Formula, Space group, System, Method, Remark, Result, expt.
CuInS2, P3m1, "(11-20) surface, 3.9 Å film", PBE+D3(BJ), -, electron affinity 4.1 eV, "CuInS2 (chalcopyrite, I-42d): electron affinity = 4.04 eV"
WGeSi, I4mm, "neutral Si vacancy, 27-atom cell, from the pure elements", LDA, doubtful: it includes the strain energy of another functional's geometry, formation energy 2.1 eV, -
BeTe, F-43m, "(110) surface, 9.9 Å film", GGA-PBEsol, -, theoretical band gap 1.4 eV, bulk BeTe (F-43m): band gap = 2.8 eV (indirect)
Ti3CN2, No. 71, -, PET-OMAD-S (machine-learned potential), -, formation energy -1.7 eV/atom, -
HfTi2NbN4, No. 12, -, GGA-PBEsol, -, volume 10 Å³/atom, -
LiRuN, No. 186, "Mn at the Ru position (MnRu), under +1.6% of biaxial strain in the (0001) plane (on the ordered crystal's own axes), 1 in 8", GGA-PBEsol, doubtful, lattice constant a 3.212 Å; lattice constant c 8.324 Å; mean distance from the doped site to its 3 nearest neighbours 1.765 Å; change in volume per atom -1.376 %, -
ordered GaSe0.5S0.5, No. 156, "neutral vacant S site (VS) (site 4 of 4), 48-atom cell", PBE0, -, theoretical widest gap near the Fermi level 1.754 eV; theoretical gap between filled and empty levels 1.754 eV, -
BiSbTe3, No. 166, "2D slab, 3 layers", PBE+D3(BJ), -, ionization potential 4.7 eV, -
(001)-oriented rocksalt AlAs surface, -, 5.2 Å film, r²SCAN+D4, -, work function 5.1 eV, -
1T-SnSe2, P-3m1, "I substituting for Se, 1 in 18", r²SCAN, doubtful: it includes the strain energy of another functional's geometry, substitution energy 0.2 eV, -
CoNiSi4, No. 59, "neutral vacant Co site (VCo), 24-atom cell", GGA-PBEsol, -, mean outward shift of the defect site's first shell of neighbours -0.085 Å; largest shift of a host atom 0.141 Å, -
Ge2Si, No. 156, "Al at the Si position (AlSi) (site 1 of 2), under +4.5% of biaxial strain in the (0001) plane ({111} on the underlying cubic axes), 1 in 8", LDA, -, theoretical gap between filled and empty levels 0.000 eV, -
Ni3Fe, I4/mmm, "(100) surface, 3.5 Å film", LDA, -, density of states within about 0.2 eV of the Fermi level 1.189 states/eV per atom; spin polarisation near the Fermi level -64.87 %; largest spin moment on one atom 2.980 μB, -
GaAl2As3, Cm, "neutral As vacancy (site 1 of 6), 36-atom cell, from the pure elements", r²SCAN, -, formation energy 4.4 eV, -
1T-HfSe2, P-3m1, "sheet, 1 layer", r²SCAN+rVV10, -, ionization potential 5.8 eV, -
(11-20)-oriented InGaPSb surface, No. 160, 4.3 Å film, MACE-MPA-0 (machine-learned potential), -, surface energy 0.3 J/m2, -